Computed values

The (110) surface of cristobalite-like GeSe2 (space group I-42d) was studied in r2SCAN+rVV10, where its E_vac − E_VBM equals 5.96 eV.

The (100) surface of Ti6Sn7O26 (space group C2/c) was studied in DFT (r2SCAN), where its E_vac − E_VBM equals 8.04 eV.